When PbHgSSe [P3m1] (at 2 GPa) is calculated with DFT-PBE, the atomic volume is 32.0 Å³/atom.